Crystal  Space group  System  Functional  Remark  Result
La2InSbO7  #74  at 300 kelvin  r2SCAN  -  force from third-order IFCs as % of that from second-order IFCs at classical thermal displacements 15; 4ph percentage of the scattering rate of heat-carrying modes 11; wave-like tunneling share of κL in percent 9
RbCd(CO3)F  #188  -  r2SCAN  signs depend on the cell's orientation  Pockels tensor component r22 (electronic part) -1.53 pm/V
CuPtF6  #9  at 300 kelvin  r2SCAN  -  ω at 50% κph accumulation 54 1/cm; ω at 90% κph accumulation 154 1/cm
Fe2(SO4)3  #148  -  r2SCAN+U  -  pressure coefficient of the highest-frequency mode 3.4 cm-1/GPa; −∂ln ν/∂ln V for the topmost phonon mode 0.14; min. Grüneisen γ (modes ≥ 50 cm-1) -1.0; bulk modulus of elasticity 51 GPa
Ba3GeO5  #215  -  r2SCAN  -  max. thickness-shear k² 16.5 %; maximum clamped-film piezoelectric constant e31,f 1.06 C/m2; maximum energy harvesting figure of merit 7.4 GPa
Na4FeO3  #9  at 300 kelvin  r2SCAN+U  -  lattice component of thermal conductivity (κl) 1.9 W/mK; isotopically pure lattice thermal conductivity 1.9 W/mK; phonon thermal conductivity for a grain size of 100 nm 1.6 W/mK; lattice contribution to the thermal diffusivity 0.77 mm²/s; isochoric volumetric heat capacity 2.42 MJ/(m³ K); heat-capacity-weighted anharmonic phonon linewidth as a percentage of frequency 3.5
TbPS  Pnma  -  r2SCAN  -  r.m.s. amplitude of vibration of terbium parallel to the a axis at 298 K 0.070 Å; rms vibrational amplitude of Tb in the b direction at 298 K 0.068 Å; rms displacement of Tb along c at 298 K 0.079 Å; r.m.s. amplitude of vibration of phosphorus parallel to the a axis at 298 K 0.083 Å; rms vibrational amplitude of P in the b direction at 298 K 0.081 Å; rms displacement of P along c at 298 K 0.081 Å
benitoite-type BaTiGe3O9  -  -  r2SCAN  signs depend on the cell's orientation  second-order non-linear optical coefficient d22 0.15 pm/V
K2UGeO6  #84  -  r2SCAN  -  Fröhlich α (holes) 10.3; effective LO phonon energy ħω_LO 35 meV
CaTm2S4  #62  -  r2SCAN  -  √⟨u²⟩ per Cartesian component for Ca at 298 K 0.097 Å; √⟨u²⟩ per Cartesian component for Tm at 298 K 0.083 Å; √⟨u²⟩ per Cartesian component for S at 298 K 0.086 Å
Mo3S4  #148  at 600 kelvin  r2SCAN  -  a-axis lattice thermal conductivity 2.8 W/mK; phonon thermal conductivity along b 2.8 W/mK; κL,c 2.8 W/mK
B2 ScPd  -  -  r2SCAN  -  pressure coefficient of the highest-frequency mode 3.4 cm-1/GPa; −∂ln ν/∂ln V for the topmost phonon mode 2.60; min. Grüneisen γ (modes ≥ 50 cm-1) 2.6; bulk modulus of elasticity 121 GPa
Y4C7  P21/c  electrons  r2SCAN + spin-orbit coupling  The undoped crystal's own electrons and holes change the coefficient by 10 μV/K or more up to 10¹⁹ per cm³ at 900 K, and the second set's often at heavier doping and lower temperature too. Those values hang on the gap, and on giving electrons and holes the same relaxation time. r2SCAN usually makes a gap too narrow. HSE06 gives these bands a gap of 1.19 eV  Seebeck coefficient at 600 K and a carrier concentration of 1e+18 cm⁻³ -676 μV/K; Seebeck coefficient at 600 K and a carrier concentration of 1e+19 cm⁻³ -482 μV/K; Seebeck coefficient at 600 K and a carrier concentration of 1e+20 cm⁻³ -287 μV/K; Seebeck coefficient at 600 K and a carrier concentration of 1e+21 cm⁻³ -110 μV/K
CuCoZrS4  #74  holes  r2SCAN + spin-orbit coupling  The undoped crystal's own electrons and holes change the coefficient by 10 μV/K or more up to 10¹⁸ per cm³ at 300 K, up to 10²⁰ at 600 K and up to 10²⁰ at 900 K, and the second set's often at heavier doping and lower temperature too. Those values, of which some even have their sign reversed, hang on the gap, and on giving electrons and holes the same relaxation time. r2SCAN usually makes a gap too narrow  Seebeck coefficient at 300 K and a carrier concentration of 1e+18 cm⁻³ 539 μV/K; Seebeck coefficient at 300 K and a carrier concentration of 1e+19 cm⁻³ 400 μV/K; Seebeck coefficient at 300 K and a carrier concentration of 1e+20 cm⁻³ 212 μV/K; Seebeck coefficient at 300 K and a carrier concentration of 1e+21 cm⁻³ 66 μV/K
Sr3SnSe4  #25  -  r2SCAN+rVV10  -  average second-order on-site IFC of Sr atoms 78 N/m; average second-order on-site IFC of Sn atoms 52 N/m; average second-order on-site IFC of Se atoms 70 N/m
ordered Ge0.125Si0.875  #215  -  HSE06 + spin-orbit coupling  -  thermopower S (undoped, T = 600 K) 182 μV/K; thermopower S (undoped, T = 900 K) 141 μV/K